crystal; symmetry; theory; remark; formation energy referenced to the Cm phases of Hg3Zn3Se4Te2 and Hg3Zn3S4Te2 [meV/atom]
Hg3Zn3SeS3Te2; No. 8; vdW-DF-C09; doubtful: it includes the strain energy of another functional's geometry; -0.337